DFT results

Calculations on the neutral Hg vacancy (site 1 of 7) in Hg7Se3Te4 (space group Cm) (42-atom cell, from the pure elements) with DFT (PBEsol) yield an energy of formation of 1.56 eV. Calculations on neutral antisite In on the Ni sublattice in SnNiIn (space group F-43m) (24-atom cell) with DFT (LDA) yield a N(E) within ~0.4 eV of EF of 0.342 states/eV per atom. With SOGGA, we obtain for W3Ni2Al3 (space group P-62m) a computed energy band gap of 0.00 eV. Calculations on the NiCoMn2 (100) surface (space group I-4m2) (5.2 Å film) with DFT (r2SCAN) (remark: doubtful) yield an E_vac − EF of 4.02 eV. With DFT (r2SCAN), we obtain for Pd substituting for Li in Li2O (space group Fm-3m) (1 in 32) (remark: doubtful: the run may have ended in a false, metastable or unconverged electronic or spin state) an energy of substitution of 5.52 eV. Calculations on Ba2CaB2Se6 (space group C2/m) with DFT (PBEsol) yield a volume per atom of 26.6 Å³/atom. With DFT (PBEsol), we obtain for AuYSrSe3 (space group P21/m) a Debye temperature from elastic constants of 201.5 K. Calculations on SnSiGe2Se8 (space group C2) with hybrid DFT (HSE06) yield a Debye temperature from elastic constants of 174.8 K. Calculations on Sc2Y3Sb3 (space group P63/mcm) with r2SCAN+SOC (remark: doubtful: it includes the strain energy of another functional's geometry) yield an E_form of -1.08 eV atom⁻¹. Calculations on a film, in (110) orientation, of B4CO4 (about 12 Å thick (on the ordered crystal's own axes), with Se for the outermost O) with hybrid DFT (HSE06) yield a computed lowest direct bandgap of 2.532 eV. Calculations on CdZnZr4Mg4 (space group Cmmm) with MACE-MPA-0 (machine-learned potential) yield a vt (polycrystal) of 2.375 km s⁻¹ and a Debye temperature from elastic constants of 285.2 K. Calculations on Pt replacing Ag (next to 5 Ag and 7 Au) in Ag5Au7 (space group C2/m) (1 in 15) with DFT (r2SCAN) yield an energy of substitution of 0.11 eV.